First-principles data

Crystal, Symmetry, System, Theory, Remark, Result
TaLaBa2O6, R-3, "scandium at the barium position, substitution level 1/8", PBEsol+SOC, -, total spin magnetic moment of the cell 0.984 μB; largest local magnetic moment (spin contribution) 0.370 μB; maximum on-site orbital magnetic moment (absolute value) 0.002 μB
Zr4AuAg, P4/mmm, "(110) surface, 6.9 Å film", SG4, doubtful: it includes the strain energy of another functional's geometry, γ_surf 1.9 J/m^2
SrNb5O8, P4/m, "Zr substituting for Nb (4-fold site), 1 in 10", PBEsol+DMFT, -, largest screened d-shell local moment in the paramagnetic phase 0.061 μB; largest instantaneous d-shell magnetic moment 1.541 μB
Pt3Au2Cu4, C2/m, -, PET-OMat-S (machine-learned potential), -, atomic volume 15 Å³ per atom
MoW3S3Te5, P1, "neutral tungsten-site vacancy (site 1 of 3), 24-atom supercell", HSE06 hybrid DFT, -, calculated E_LUMO − E_HOMO 0.000 eV
ScIrBi, F-43m, "(110) surface, 4.5 Å film", GGA-PBEsol, -, mean density of states in a window of roughly ±0.2 eV centred on E_F 1.025 states/eV per atom
IrLaMgSi2, I-4m2, -, N12, -, lowest optical phonon frequency at Γ (imaginary shown as negative) 122.9 1/cm
(11-20) InSbSe2 surface, R-3m, 18.7 Å thick film, HSE06 hybrid DFT, -, calculated band-gap energy 0.0 eV
(110) Co2MnTa surface, Fm-3m, 4.2 Å thick film, r2SCAN meta-GGA, -, γ_surf 2.7 J/m^2
Bi3TeS2, P-3m1, "neutral sulfur-site vacancy (6-fold site), supercell size: 48 atoms, reference: pure elements", r2SCAN+D4, -, defect formation enthalpy ΔH_f 2.3 eV
Sc3Te2S2, P-1, "selenium at the sulfur position, substitution level 1/10", r2SCAN meta-GGA, -, mean density of states in a window of roughly ±0.4 eV centred on E_F 0.332 states/eV per atom
(010) In3BiS6 surface, P2_1/m, 5.8 Å thick film, DFT-LDA, -, conduction band minimum below the vacuum level 5.1 eV